* zinc-blende AlP (110) surface, thickness t = 7.7 Å: HSE06 hybrid DFT IP 6.28 eV
* ordered Ga0.4Al0.6Sb (010) surface (Cm), thickness t = 8.8 Å: PBE+D3(BJ) IP 4.79 eV